First-principles data

formula & symmetry & functional & remark & enthalpy of mixing ΔH_mix from the C2/m end members BiSbTe3 and BiInTe3 [meV/atom] \\
\hline
Bi2InSbTe6 & Cm, #8 & r²SCAN+D3(BJ) & doubtful: it includes the strain energy of another functional's geometry & -3.294 \\